Calculated properties

rubidium lutetium sulfide RbLuS2 (space group R-3m, rhombohedral), at the lattice parameters of CsLuS2 by PBE → average nearest-neighbor distance 2.929 angstrom, average distance from the Rb site to its 6 nearest neighbors 3.447 angstrom
titanium dihydride (TiH2) (space group I4/mmm, tetragonal), at the lattice parameters of ZrH2 by PBEsol → average nearest-neighbor distance 2.065 angstrom, average distance from the Ti site to its 8 nearest neighbors 2.065 angstrom
stannic oxide (SnO2) (space group P4_2/mnm, tetragonal), at the lattice parameters of PbO2 by PBE → average nearest-neighbor distance 2.192 angstrom, average distance from the Sn site to its 6 nearest neighbors 2.207 angstrom
Ge2 Pb2 S1 Se7 (space group Cm, monoclinic), at the lattice parameters of Sn2Ge2SSe7 by rev-vdW-DF2 → average nearest-neighbor distance 2.609 angstrom, average distance from the Pb site to its 6 nearest neighbors 2.811 angstrom
GaAl3N4 (space group C2/m), +2% biaxial strain in the (001) plane, other dimensions held by PBEsol → average nearest-neighbor distance 1.927 angstrom, shortest bond length from Ga to its first coordination sphere 1.946 angstrom, longest Ga bond length in the first coordination shell 1.947 angstrom
barium strontium tin oxide BaSr2Sn3O9 (space group P4/mmm, tetragonal), +3% biaxial strain parallel to (001), zero out-of-plane strain by PBEsol → average nearest-neighbor distance 2.241 angstrom, shortest bond length from Sn to its first coordination sphere 2.028 angstrom, longest Sn bond length in the first coordination shell 2.104 angstrom
gallium aluminum phosphide GaAlP2 (space group Pmc2_1, orthorhombic), uniaxially strained by +2.4% along [001], zero transverse strain by PBEsol → average nearest-neighbor distance 2.371 angstrom, shortest bond length from P to its first coordination sphere 2.369 angstrom, longest P bond length in the first coordination shell 2.410 angstrom
gallium(III) nitride (GaN), nanosheet by LDA → average nearest-neighbor distance 1.823 angstrom, geometric thickness (center to center of the outermost atoms) 0.000 angstrom, length of lattice vector a 3.158 angstrom, average distance from the Ga site to its 3 nearest neighbors 1.823 angstrom
Bi2 P2 S3 Se1 Te2, nanosheet by PBE → average nearest-neighbor distance 2.523 angstrom, geometric thickness (center to center of the outermost atoms) 8.023 angstrom, length of lattice vector a 3.908 angstrom, b-axis length 7.476 angstrom, mean first-shell distance at the P site 2.638 angstrom
Br2 Cl3 K5 (space group R-3m, rhombohedral), shear strain of +3.6% between the [0001] and [11-20] directions by PBEsol → average nearest-neighbor distance 3.118 angstrom, shortest bond length from Br to its first coordination sphere 3.202 angstrom, longest Br bond length in the first coordination shell 3.294 angstrom
Ag6 As1 P1 S6 (space group R3, rhombohedral), uniaxially strained by +2.4% along [0001], zero transverse strain by r2SCAN → average nearest-neighbor distance 2.311 angstrom, shortest bond length from As to its first coordination sphere 2.285 angstrom, longest As bond length in the first coordination shell 2.285 angstrom
La2 O6 Pb1 Si1 (space group I4/m, tetragonal), at the lattice parameters of La2PbGeO6 by PBE → average nearest-neighbor distance 2.027 angstrom, average distance from the Si site to its 6 nearest neighbors 1.845 angstrom
tin monoselenide (SnSe), nanosheet by PBEsol → average nearest-neighbor distance 2.687 angstrom, geometric thickness (center to center of the outermost atoms) 2.710 angstrom, length of lattice vector a 4.238 angstrom, b-axis length 4.238 angstrom, average distance from the Sn site to its 3 nearest neighbors 2.875 angstrom
MoTiS4, sheet by PBEsol → average nearest-neighbor distance 2.392 angstrom, geometric thickness (center to center of the outermost atoms) 3.070 angstrom, length of lattice vector a 3.187 angstrom, b-axis length 5.611 angstrom, average distance from the Ti site to its 6 nearest neighbors 2.412 angstrom
cadmium indium gallium oxide Cd4InGaO6 (space group P2/m, monoclinic) by PBEsol → average nearest-neighbor distance 2.203 angstrom, average distance from the In site to its 2 nearest neighbors 2.232 angstrom
S5 Se1 Sn2 Zr1, nanosheet, at the lattice parameters of Sn2GeS5Se by PBE → average nearest-neighbor distance 2.533 angstrom, geometric thickness (center to center of the outermost atoms) 3.160 angstrom, average distance from the Zr site to its 6 nearest neighbors 2.613 angstrom
zinc cadmium tungsten oxide ZnCdW2O8 (space group P2, monoclinic), uniaxially strained by +1.6% along [100], zero transverse strain by r2SCAN → average nearest-neighbor distance 1.897 angstrom, shortest bond length from W to its first coordination sphere 1.794 angstrom, longest W bond length in the first coordination shell 2.108 angstrom
silver(I) bromide (AgBr) (space group Cmcm, orthorhombic), at the lattice parameters of InBr by r2SCAN (remark: doubtful) → average nearest-neighbor distance 2.649 angstrom, average distance from the Ag site to its 7 nearest neighbors 3.383 angstrom
NdLaSe6, sheet by PBEsol → average nearest-neighbor distance 2.865 angstrom, geometric thickness (center to center of the outermost atoms) 8.754 angstrom, length of lattice vector a 3.959 angstrom, mean first-shell distance at the Se site 2.921 angstrom
barium silver oxide BaAg2O2 (space group I4_1/amd, tetragonal), at the lattice parameters of SrAg2O2 by r2SCAN → average nearest-neighbor distance 2.134 angstrom, average distance from the Ba site to its 2 nearest neighbors 2.479 angstrom
lead zirconium titanium oxide Pb3Zr2TiO9 (space group Pm, monoclinic), +2% biaxial strain parallel to (001), zero out-of-plane strain by PBEsol → average nearest-neighbor distance 2.054 angstrom, shortest bond length from O to its first coordination sphere 1.753 angstrom, longest O bond length in the first coordination shell 2.330 angstrom
Mo4IrPt2Ag intermetallic (space group Pmm2, orthorhombic), +1.5% biaxial strain parallel to (001), zero out-of-plane strain by r2SCAN → average nearest-neighbor distance 2.774 angstrom, shortest bond length from Ir to its first coordination sphere 2.755 angstrom, longest Ir bond length in the first coordination shell 2.803 angstrom
Mg3Na2P2S (space group P4/mmm), on the lattice of Mg3Ag2P2S by r2SCAN → average nearest-neighbor distance 2.563 angstrom, average distance from the Na site to its 12 nearest neighbors 2.901 angstrom
antiperovskite Ca3SnO (space group Pm-3m), +3.6% shear strain between [001] and [110] by PBEsol → average nearest-neighbor distance 2.576 angstrom, shortest bond length from Sn to its first coordination sphere 3.332 angstrom, longest Sn bond length in the first coordination shell 3.418 angstrom